First-principles data

According to DFT-r2SCAN, the (210) surface of Sc2BiTe (scandium bismuth telluride) (Pbcm, No. 57) has a surface energy of 0.75 J m⁻². According to DFT-r2SCAN, the (103) surface of TaNb2 intermetallic (I4/mmm, No. 139) has a surface energy of 2.32 J m⁻². At the DFT-r2SCAN level, the K2NiF4-type dicalcium silicate (114) surface (I4/mmm, No. 139) shows a surface energy of 1.12 J m⁻². According to DFT-r2SCAN, the (001) surface of Ti6CrFe5N2 (titanium chromium iron nitride) (P4mm, No. 99) (another cut) has a surface energy of 1.83 J m⁻². At the r2SCAN+rVV10 level, the (101) surface of Mg2(BO3)(OH) (P21) (remark: perhaps lowered by a distortion) shows a surface energy of 0.70 J m⁻². According to DFT-r2SCAN, the K12Ga5Ge7H41 (103) surface (Pm, No. 6) has a surface energy of 0.18 J m⁻². According to DFT-r2SCAN, the (11-23) surface of Ta2Co3Ni intermetallic (R-3m, No. 166) has a surface energy of 2.81 J m⁻². At the DFT-r2SCAN level, the (10-2) surface of K4CdAsP (P21/m) shows a surface energy of 0.25 J m⁻².